Calculated properties

We ran MACE-MPA-0+D3(BJ) (machine-learned potential) on Zr2HfSiO8 (I-4) and found that its shear modulus (Hill average) is 32.06 GPa, its Young's modulus (Hill average) is 91.61 GPa, its elastic constant C11 is 330.6 GPa, its elastic constant C12 is 223.3 GPa, its elastic constant C13 is 129.1 GPa and its elastic constant C33 is 320.1 GPa.

When Al4Sb3As (P3m1) is calculated with PET-MAD-S 1.6 (machine-learned potential), the shear modulus (Hill average) is 29.70 GPa, the Young's modulus (Hill average) is 75.52 GPa, the elastic constant C11 is 97.09 GPa, the elastic constant C12 is 37.72 GPa, the elastic constant C13 is 27.40 GPa and the elastic constant C33 is 116.8 GPa.

We ran PET-OMat-S (machine-learned potential) on Mn2NiAu (P4/mmm) and found that its shear modulus (Hill average) is 47.50 GPa, its Young's modulus (Hill average) is 128.9 GPa, its elastic constant C11 is 182.4 GPa, its elastic constant C12 is 118.2 GPa, its elastic constant C13 is 141.7 GPa and its elastic constant C33 is 196.9 GPa.

We ran PET-OMat-S (machine-learned potential) on LiMgPdCd (F-43m) and found that its shear modulus (Hill average) is 21.23 GPa, its Young's modulus (Hill average) is 57.39 GPa, its elastic constant C11 is 73.82 GPa, its elastic constant C12 is 60.02 GPa, its elastic constant C44 is 42.99 GPa and its Poisson's ratio (Hill average) is 0.352.